DFT results

hafnium(IV) silicate (HfSiO4) (I41/amd, tetragonal), ion: Cu, by: interstitial, directions: 1; a search for hops corrected in HSE06 (with a learned potential, which alone relaxed some or all structures); migration barrier for interstitial Cu along the easiest path, by HSE06: 0.02 eV
BaSi4O9 (P-6c2), ion: Cu, by: interstitial, directions: 1; a search for hops corrected in HSE06 (with a learned potential, which alone relaxed some or all structures); migration barrier for interstitial Cu along the easiest path, by HSE06: 1.33 eV
pyrochlore Ca2O7Ru2, ion: Cu, by: interstitial, directions: 1; a search for hops corrected in HSE06 (with a learned potential, which alone relaxed some or all structures); migration barrier for interstitial Cu along the easiest path, by HSE06: 1.79 eV
vanadium(II) phosphate (V3(PO4)2) (P21/c, monoclinic), ion: Cu, by: interstitial, directions: 1; HSE06 (on a learned potential's structures, which DFT didn't relax again where its forces were small, with any size correction from that potential's own relaxations, and in HSE06's lattice); migration barrier for interstitial Cu along the easiest path, by HSE06: 2.50 eV
magnesium orthovanadate (Mg3V2O8) (P4332, cubic), ion: Cu, by: interstitial, directions: 1; HSE06 (on a learned potential's structures, which DFT didn't relax again where its forces were small, with any size correction from that potential's own relaxations, and in HSE06's lattice); migration barrier for interstitial Cu along the easiest path, by HSE06: 2.33 eV
Hf9N32Y20 (R32, rhombohedral), ion: Cu, by: interstitial, directions: 1; HSE06 (on a learned potential's structures, which DFT didn't relax again where its forces were small, with any size correction from that potential's own relaxations, and in HSE06's lattice); migration barrier for interstitial Cu along the easiest path, by HSE06: 5.87 eV
X2-Sc2SiO5 (C2/c), ion: Cu, by: interstitial, directions: 1; HSE06 (on a learned potential's structures, which DFT didn't relax again where its forces were small, with any size correction from that potential's own relaxations, and in HSE06's lattice) (remark: here with no correction for the supercell's size); migration barrier for interstitial Cu along the easiest path, by HSE06: 0.43 eV
O3VZn (P-1, triclinic); HSE06 (on a learned potential's structures, which DFT didn't relax again where its forces were small, with any size correction from that potential's own relaxations, and in HSE06's lattice); migration barrier for interstitial Cu along the easiest path, by HSE06: 0.69 eV